DFT results

an NbOI2-type monolayer of NbOCl2, at +2% strain along the metal-oxygen chain axis with the other axis held, uniform polarization reversal at fixed lattice; DFT-LDA (remark: not checked against measurements); switching barrier: 36.53 meV per 8-atom cell